[HSE06@PBE] BiSbS3, sheet, uniaxial strain ε_yy = +1.5%, y in-plane and ⊥ shortest lattice vector (remark: doubtful): valence band maximum below the vacuum level = 6.35 eV
[PW91] HfTiCoSi2 (I-4m2): net spin moment = 0.24 μB per atom
[PBE] Hg5MgO6 (Cm): mean bond length between the Hg site and its 4 nearest neighbours = 2.295 Å
[GFN1-xTB (tight binding)] Ga3AlAs4 (Amm2) (remark: without LO-TO splitting): highest-frequency Γ mode without LO–TO splitting = 317 cm⁻¹
[PBE] WSnSe4 (P-3m1): calculated E_g = 0.00 eV
[HSE06] ordered SnS0.25Se0.375Te0.375 (Pmm2), (010) plane strained biaxially by -2%: calculated E_g = 0.00 eV
[LDA] Sb2Te3, sheet, +1% uniaxial strain in its plane, at right angles to a shortest lattice vector: conduction-band effective mass = 0.10 m_e
[PBE] 3C-aluminium nitride, +2.25% biaxial strain parallel to (111), zero out-of-plane strain: strain energy = 16.20 meV per atom, avg. in-plane stress (+ = tension) = 10.29 GPa
[PET-OMat-S (machine-learned potential)] Pd6ZrCaB (P4mm): volume per atom = 16.1 Å³ per atom
[LDA] WZrN (Cm): ΔE_f = -1.06 eV per atom
[PBEsol] ScAl3N4 (Pm) (remark: doubtful: it includes the strain energy of another functional's geometry): relative energy taking the Cm atomic ordering with 42% unlike-species pairs as zero = -13.88 meV per atom
[HSE06@PBE] WHfLi2Se6 (R3): calculated E_g = 0.85 eV
[PBEsol] ordered Hf0.5Ti0.5NbO4 (Cmm2), (010) plane strained biaxially by +1.5%: net spin moment = 0.15 μB per atom
[PBE] CsCdF2I (Pmmm): volume per atom = 27.7 Å³ per atom
[PBEsol] VSiC2 (P3m1), lattice fixed to that of TaSiC2: mean NN distance = 1.975 Å, mean bond length between the V site and its 4 nearest neighbours = 2.016 Å
[PBE+U] NiMnSc2O6 (P2_1/c): max. atomic spin moment m_s = 3.130 Bohr magnetons
[LDA] ZnHgSTe (R3m): calculated E_g = 0.00 eV
[LDA] Ga2BiSb3Te9, sheet, on the lattice of InGa2Sb3Te9 (remark: doubtful): electron affinity (EA) = 5.00 eV
[PBE] HoMnB4 (Pbam): ΔE_f = -0.67 eV per atom
[PBE] ordered ZnIn0.5Ga0.5AlO4 (Pm), lattice fixed to that of Cd2InGaAl2O8: calculated E_g = 1.40 eV
[rev-vdW-DF2] Hf3SSe5 (R3), (0001) plane strained biaxially by -1%: volume per atom = 24.0 Å³ per atom
[PBE] AlGa2As3 (P3m1): volume per atom = 23.8 Å³ per atom
[PBE] Cd6SeSTe4 (P3): conduction-band effective mass = 0.06 m_e
[PBEsol] ordered CdCl1.5Br0.5 (P-6m2) (remark: doubtful): ⟨ε_∞⟩ = 3.764